1. orthorhombic ordered Hf0.5Zr0.5O2 in Cmmm, #65, In_Hf center, in the growth that favours it most, with chemical potentials relative to the elements of -2.98 eV for In and -9.21 eV for Hf: r2SCAN with HSE06 band edges + a polaron self-interaction correction (remark: the host itself is unstable; the chemical potentials are unsure; not checked against measurements) E_form at the VBM (q = 0) 1.82 eV
2. cristobalite-like germanium diselenide in I-42d, #122, O_i center, with the pure elements as reservoirs: HSE06 (remark: a lower state may be missing; not checked against measurements) E_form at the VBM (q = +2) -1.38 eV, E_form at the VBM (q = -2) 3.61 eV
3. MgAl2O4 spinel in Fd-3m, C on O's site, in the growth that favours it most, with chemical potentials relative to the elements of 0 eV for C and -5.36 eV for O: r2SCAN with HSE06 band edges (remark: an unsure finite-size correction; not checked against measurements) E_form at the VBM (q = +4) -4.97 eV, E_form at the VBM (q = +3) -2.99 eV
4. cubic boron arsenide in F-43m, #216, Cl_As center, in the growth that favours it most, with chemical potentials relative to the elements of -1.41 eV for Cl and 0 eV for As: r2SCAN with HSE06 band edges (remark: the defect may not keep this charge in a larger cell; not checked against measurements) E_form at the VBM (q = -2) 10.03 eV
5. zircon-type ZrSiO4, Cu_i center, in the growth that favours it most, with chemical potentials relative to the elements of 0 eV for Cu: r2SCAN with HSE06 band edges (remark: a lower state may be missing; an unsure finite-size correction; not checked against measurements) E_form at the VBM (q = +3) -2.98 eV
6. 4H-silicon carbide in P6_3mc, #186, Sc_C center, on the 2b site with 4 Si neighbours at a mean 1.88 Å, in the growth that favours it most, with chemical potentials relative to the elements of -1.22 eV for Sc and -0.06 eV for C: r2SCAN with HSE06 band edges (remark: not converged with the cell's size; an unsure finite-size correction; not checked against measurements) E_form at the VBM (q = +5) 5.82 eV, E_form at the VBM (q = +4) 5.34 eV, E_form at the VBM (q = +3) 5.34 eV
7. romarchite (tin monoxide), Ta_Sn center, in the growth that favours it most, with chemical potentials relative to the elements of -3.77 eV for Ta and 0 eV for Sn: r2SCAN+rVV10 with HSE06 band edges (remark: an unsure finite-size correction; the defect may not keep this charge in a larger cell; not checked against measurements) E_form at the VBM (q = +3) 4.21 eV
8. rhombohedral Bi2Te3 in R-3m, interstitial B, in the growth that favours it most, with chemical potentials relative to the elements of 0 eV for B: r2SCAN+rVV10 with HSE06 band edges (remark: a lower state may be missing; not checked against measurements) E_form at the VBM (q = +3) 0.99 eV, E_form at the VBM (q = +2) 1.66 eV, E_form at the VBM (q = +1) 1.92 eV, E_form at the VBM (q = -3) 5.60 eV, formation energy with the Fermi level at midgap 2.25 eV
9. YAG (YAG), Na_Al center, on the 16a site with 6 O neighbours at a mean 1.92 Å, with the pure elements as reservoirs: HSE06 (remark: not checked against measurements) E_form at the VBM (q = 0) 9.67 eV
10. bixbyite indium oxide, Pt_i center, in the growth that favours it most, with chemical potentials relative to the elements of 0 eV for Pt: r2SCAN with HSE06 band edges + a hydrogenic model with r2SCAN's band mass (remark: a lower state may be missing; not checked against measurements) E_form at the VBM (q = +1) 2.65 eV, E_form at the VBM (q = 0) 5.23 eV
11. C in Fd-3m, Ce on C's site, in the growth that favours it most, with chemical potentials relative to the elements of -1.17 eV for Ce and 0.12 eV for C: r2SCAN with HSE06 band edges (remark: not converged with the cell's size; an unsure finite-size correction; not checked against measurements) E_form at the VBM (q = +2) 16.46 eV
12. aluminum arsenide, K_Al center, in the growth that favours it most, with chemical potentials relative to the elements of -1.03 eV for K and -1.03 eV for Al: r2SCAN with HSE06 band edges (remark: not converged with the cell's size; not checked against measurements) E_form at the VBM (q = +2) 3.62 eV, E_form at the VBM (q = +1) 3.45 eV, E_form at the VBM (q = 0) 3.71 eV, E_form at the VBM (q = -2) 6.25 eV